{"formula": "Cr2O17Ti7", "sg": "P-1", "xc": "r²SCAN+U shifted to the HSE06 gap", "refractive index for 589 nm light polarised at an angle of 22° to the b-axis": 2.41, "principal refractive index at 589 nm (axis inclined 36° to c)": 2.47, "refractive index for 589 nm light polarised at an angle of 56° to the a-axis": 2.58}
{"formula": "MnNbO6V", "sg": "Cm", "xc": "r²SCAN+U", "total magnetic moment per atom [μB per atom]": 0.00}
{"formula": "MgPd4Pt3", "sg": "C2/m", "xc": "DFT (r2SCAN)", "average net Bader charge per Mg atom [e]": 1.63, "average net Bader charge per Pd atom [e]": -0.14, "average net Bader charge per Pt atom [e]": -0.36}
{"formula": "C14H11O4Rb", "sg": "C2/c", "xc": "r²SCAN+rVV10", "average net Bader charge per Rb atom [e]": 0.91, "average net Bader charge per H atom [e]": 0.11, "average net Bader charge per C atom [e]": 0.21, "average net Bader charge per O atom [e]": -1.27}
{"formula": "AgCa2Si", "sg": "P21/m", "xc": "DFT (r2SCAN)", "real relative permittivity (n² − k²) at 633 nm": -4.3, "dielectric loss factor ε″ at 633 nm wavelength": 16}
{"formula": "SrCa2Ag2Al7", "sg": "R-3m", "xc": "DFT (r2SCAN)", "avg. Bader vol. (Sr) [Å3]": 18.8, "avg. Bader vol. (Ca) [Å3]": 14.5, "avg. Bader vol. (Ag) [Å3]": 25.1, "avg. Bader vol. (Al) [Å3]": 21.4}
{"formula": "Li2Mn3O8Te", "sg": "C2/c", "xc": "r²SCAN+U shifted to the HSE06 gap", "theoretical offset of the absorption onset above the band gap [eV]": 0.11, "absorption threshold for vertical transitions at α = 10 μm⁻¹ [eV]": 4.32, "coefficient of direct absorption for 589 nm light [per μm]": 0.52, "theoretical maximum power conversion efficiency of a 0.5 μm thick solar cell from direct absorption [%]": 17.9}
{"formula": "Al2B8Ba4Br3NaO18", "sg": "P42nm", "xc": "DFT (r2SCAN)", "average net Bader charge per Na atom [e]": 0.90, "average net Bader charge per Ba atom [e]": 1.65, "average net Bader charge per Al atom [e]": 2.58, "average net Bader charge per B atom [e]": 2.42, "average net Bader charge per O atom [e]": -1.65, "average net Bader charge per Br atom [e]": -0.77}
{"formula": "BaSn2Te3", "sg": "C2/c", "xc": "r²SCAN+rVV10", "elastic constant C44 [GPa]": 1.1, "elastic constant C55 [GPa]": 35.6, "elastic constant C66 [GPa]": 5.8, "elastic constant C15 [GPa]": -16.7, "elastic constant C25 [GPa]": 1.8, "elastic constant C35 [GPa]": 18.0}
{"formula": "AuMg2Ni2Zn5", "sg": "P4/mbm", "xc": "DFT (r2SCAN)", "density of electronic states at ε_F [per eV per atom]": 0.35}
{"formula": "Fr2I4Se", "sg": "I4/mmm", "xc": "r²SCAN+rVV10", "electric field gradient V_zz at Fr [×10²¹ V/m²]": -6.79, "francium electric field gradient (EFG) asymmetry parameter": 0.00, "electric field gradient V_zz at Se [×10²¹ V/m²]": -89.4, "selenium electric field gradient (EFG) asymmetry parameter": 0.00, "electric field gradient V_zz at I [×10²¹ V/m²]": 59.4, "iodine electric field gradient (EFG) asymmetry parameter": 0.04}
{"formula": "IrRuZn", "sg": "I4mm", "xc": "DFT (r2SCAN)", "imaginary dielectric function ε_2 (interband only) at 3 eV": 28, "imaginary dielectric function ε_2 (interband only) at 5 eV": 7.0}
{"formula": "ClCsF2", "sg": "Pnnm", "xc": "DFT (r2SCAN)", "effective mass of electrons [m₀]": 5.50}
{"formula": "Ni2PtSn", "sg": "P4/mmm", "xc": "DFT (r2SCAN)", "unscreened free-electron (Drude) plasma energy [eV]": 2.41, "lowest of the three principal unscreened plasma energies [eV]": 2.25, "lowest volume plasmon energy E_p [eV]": 15.68, "−ε′/ε″ (633 nm)": 0.42, "percentage of solar radiation absorbed by an opaque slab [%]": 36, "T_vis of a 10 nm film [%]": 20}
{"formula": "La4N2Te3", "sg": "C2/c", "xc": "r²SCAN+rVV10", "avg. Bader vol. (La) [Å3]": 22.7, "avg. Bader vol. (N) [Å3]": 17.5, "avg. Bader vol. (Te) [Å3]": 44.2}
{"formula": "Te3Zr2", "sg": "R-3", "xc": "r²SCAN+rVV10", "ω_p [eV]": 2.50, "root mean square (RMS) electron velocity on the Fermi surface [×10⁵ m/s]": 3.97, "ρλ [×10⁻¹⁶ Ω m²]": 32.3, "lowest free-carrier plasma energy [eV]": 0.82, "max. plasma freq. [eV]": 3.01, "product of resistivity and electron mean free path along the most favourable axis [×10⁻¹⁶ Ω m²]": 22.5}
{"formula": "BrCu6IrO8", "sg": "Fm-3m", "xc": "DFT (r2SCAN)", "elastic constant C11 [GPa]": 249, "elastic constant C12 [GPa]": 138, "elastic constant C44 [GPa]": 71.9}
{"formula": "GaSn2V5", "sg": "I4/mcm", "case": "Mössbauer signal from 119Sn nuclei", "xc": "DFT (r2SCAN)", "Sn Mössbauer shift δ (w.r.t. CaSnO3 or SnO2) [mm/s]": 1.61, "Sn quadrupole splitting [mm/s]": -0.88, "electric field gradient V_zz at Sn [×10²¹ V/m²]": 10.6, "tin electric field gradient (EFG) asymmetry parameter": 0.23}
{"formula": "AgIn2Mg4", "sg": "Cmmm", "xc": "DFT (r2SCAN)", "imaginary dielectric function ε_2 (interband only) at 3 eV": 9.0, "imaginary dielectric function ε_2 (interband only) at 5 eV": 1.4}
{"formula": "C18H34N4NiO14", "sg": "P-1", "xc": "r²SCAN+rVV10", "electron effective mass m_e* along the b direction [m₀]": 3.6}
{"formula": "titanium borate", "sg": "C2/c", "xc": "r²SCAN+U", "titanium 3d occupation number per atom": 2.0, "barycentre of the filled part of the Ti 3d band referenced to the valence band edge E_v [eV]": -3.17, "boron 2p occupation number per atom": 1.0, "barycentre of the filled part of the B 2p band referenced to the valence band edge E_v [eV]": -7.10, "oxygen 2p occupation number per atom": 5.0, "barycentre of the filled part of the O 2p band referenced to the valence band edge E_v [eV]": -5.38}
{"formula": "AgRbTe3V", "sg": "P21/m", "xc": "r²SCAN+rVV10", "abs(m_spin) on V (SOC) [μB]": 1.80, "abs(m_spin) on Te (SOC) [μB]": 0.13}
{"formula": "AuOScY2", "sg": "P4/mmm", "xc": "DFT (r2SCAN)", "average net Bader charge per Y atom [e]": 1.57, "average net Bader charge per Sc atom [e]": 1.37, "average net Bader charge per Au atom [e]": -2.92, "average net Bader charge per O atom [e]": -1.60}
{"formula": "B2CrMo2", "sg": "Immm", "xc": "DFT (r2SCAN)", "N_4d(E_F) of Mo in states/(eV·Mo atom)": 0.64, "N_3d(E_F) of Cr in states/(eV·Cr atom)": 1.33, "N_2p(E_F) of B in states/(eV·B atom)": 0.078}